When In4GaBi2 [Cmmm] is calculated with r²SCAN+rVV10, the electric field gradient Vzz at Ga is -1.33 ×10²¹ V/m², the Ga-site field-gradient asymmetry parameter is 0.12, the absolute value of the nuclear quadrupole coupling constant of gallium is 5.51 MHz, the Ga NQR frequency ν_NQR (highest line) is 2.76 MHz, the electric field gradient Vzz at Bi is 15.9 ×10²¹ V/m² and the Bi-site field-gradient asymmetry parameter is 0.80.
When perovskite DyNiO3 [Pnma, orthorhombic] is calculated with r²SCAN+U, the electric field gradient Vzz at Ni is -0.93 ×10²¹ V/m², the Ni-site field-gradient asymmetry parameter is 0.49, the absolute value of the nuclear quadrupole coupling constant of nickel is 3.66 MHz and the Ni NQR frequency ν_NQR (highest line) is 1.90 MHz.
We ran DFT-r2SCAN on Sc3PdGa3 [C2/m] and found that its electric field gradient Vzz at Pd is 6.64 ×10²¹ V/m², its Pd-site field-gradient asymmetry parameter is 0.46, its absolute value of the nuclear quadrupole coupling constant of palladium is 106 MHz and its Pd NQR frequency ν_NQR (highest line) is 30.6 MHz.
When monoclinic CaMg3Au [P21/m, monoclinic] is calculated with DFT-r2SCAN, the electric field gradient Vzz at Ca is -1.82 ×10²¹ V/m², the Ca-site field-gradient asymmetry parameter is 0.82, the absolute value of the nuclear quadrupole coupling constant of calcium is 1.80 MHz and the Ca NQR frequency ν_NQR (highest line) is 0.358 MHz.